A Ru substitutional on Ti in tetragonal STO (charge +1, spin 3/2, about C1 symmetry, nucleus: Sr with 12 O at 2.66 to 2.85 Å, 3.4 Å from the atom with the most spin, mean of 3 alike) was studied in HSE (remark: some of the distortion may be the host's own; the isotropic part lacks core polarization), where its isotropic ⁸⁷Sr hyperfine coupling constant equals -0.46 MHz and its ⁸⁷Sr anisotropic hyperfine coupling b (A∥ = a + 2b) equals -0.12 MHz.